Simulation summary

According to PET-MAD, in a cluster expansion on structures that the potential relaxed and DFT didn't, tetragonal BaIn₂Al₂ intermetallic (I4/mmm) (pair: Al In) has an ordering energy from an MLIP-based cluster expansion of 3 meV atom⁻¹.